{"compound": "NiFeSe4", "space_group": "P2/m, No. 10", "method": "DFT-r2SCAN", "bulk modulus [GPa]": 90}
{"compound": "Mg3Fe9O15N", "space_group": "R3m", "method": "DFT-r2SCAN", "bulk modulus [GPa]": 180}
{"compound": "NaLi3Sr2S4", "space_group": "P4/nmm, No. 129", "method": "r2SCAN+rVV10", "bulk modulus [GPa]": 46}
{"compound": "Mo2CrSi2", "space_group": "P4/mbm", "method": "DFT-r2SCAN", "bulk modulus [GPa]": 203}
{"compound": "Ti4NbAl", "space_group": "P3m1, No. 156", "method": "DFT-r2SCAN", "bulk modulus [GPa]": 122}
{"compound": "CsFeO2", "space_group": "Pbca, No. 61", "method": "r2SCAN+U", "bulk modulus [GPa]": 60}
{"compound": "CoMnTe2", "space_group": "P-4m2, No. 115", "method": "r2SCAN+rVV10", "bulk modulus [GPa]": 20}
{"compound": "LaCd2", "space_group": "P6/mmm, No. 191", "method": "DFT-r2SCAN", "bulk modulus [GPa]": 47}
{"compound": "Pd7In5", "space_group": "C2/m", "method": "DFT-r2SCAN", "bulk modulus [GPa]": 136}
{"compound": "ScV6O8", "space_group": "I-42m", "method": "DFT-r2SCAN", "bulk modulus [GPa]": 167}
{"compound": "LiCoCr4S8", "space_group": "F-43m", "method": "DFT-r2SCAN", "bulk modulus [GPa]": 80}
{"compound": "alpha-quartz GeO2", "space_group": "P3121, No. 152", "observed": "bulk modulus 34.3 GPa (quartz structure, isothermal, no pressure derivative given, static compression)", "method": "DFT-r2SCAN", "bulk modulus [GPa]": 41}
{"compound": "SrGa2Se4", "space_group": "I422, No. 97", "method": "r2SCAN+rVV10", "bulk modulus [GPa]": 36}
{"compound": "Pr4Mn8GeSi3C4", "space_group": "Pm, No. 6", "method": "DFT-PBEsol", "bulk modulus [GPa]": 136}
{"compound": "ZrNb3C4", "space_group": "R-3m", "method": "DFT-r2SCAN", "bulk modulus [GPa]": 291}
{"compound": "Ni3O4", "space_group": "C2/m, No. 12", "method": "r2SCAN+U", "bulk modulus [GPa]": 189}
{"compound": "NaMgSi3N5", "space_group": "P21, No. 4", "method": "DFT-r2SCAN", "bulk modulus [GPa]": 185}
{"compound": "Th2GaP", "space_group": "Cmcm", "method": "DFT-r2SCAN", "bulk modulus [GPa]": 96}
{"compound": "Sm2MoMn3Ge4", "space_group": "C222", "method": "DFT-r2SCAN", "bulk modulus [GPa]": 96}
{"compound": "YV4O8", "space_group": "P21/c, No. 14", "method": "DFT-r2SCAN", "bulk modulus [GPa]": 191}
{"compound": "CuBO3", "space_group": "R-3c, No. 167", "method": "r2SCAN+U", "bulk modulus [GPa]": 181}
{"compound": "Hf8MnB18", "space_group": "R-3m, No. 166", "method": "DFT-r2SCAN", "bulk modulus [GPa]": 246}
{"compound": "ScNi3H", "space_group": "Pm-3m, No. 221", "method": "DFT-PBEsol", "bulk modulus [GPa]": 176}
{"compound": "Be2SiON2", "space_group": "Cmc21", "method": "DFT-r2SCAN", "bulk modulus [GPa]": 228}
{"compound": "MnIr3Ga2", "space_group": "P-3m1, No. 164", "method": "DFT-r2SCAN", "bulk modulus [GPa]": 240}
{"compound": "Mg2RhAs", "space_group": "P63/mmc", "method": "DFT-r2SCAN", "bulk modulus [GPa]": 95}
{"compound": "Ca2VWO6", "space_group": "P21/c, No. 14", "method": "r2SCAN+U", "bulk modulus [GPa]": 177}
{"compound": "Hf12Re3Ir49", "space_group": "Fm-3m, No. 225", "method": "DFT-r2SCAN", "bulk modulus [GPa]": 316}
{"compound": "LiSiB6", "space_group": "Cmce, No. 64", "method": "DFT-r2SCAN", "bulk modulus [GPa]": 169}
{"compound": "CuCdO2", "space_group": "I4/mcm, No. 140", "method": "r2SCAN+U", "bulk modulus [GPa]": 133}
{"compound": "LaMo4Sb12", "space_group": "Im-3, No. 204", "method": "DFT-r2SCAN", "bulk modulus [GPa]": 77}
{"compound": "Al2O3", "space_group": "R-3m", "observed": "Al2O3 (corundum, R-3c): bulk modulus 251 GPa", "method": "DFT-r2SCAN", "bulk modulus [GPa]": 87}